First-principles data

We ran r2SCAN meta-GGA on a substitutional Te impurity (Te_C) in diamond (C) (defect charge of +2) and found that its off-center displacement of Te is 0.00 Å.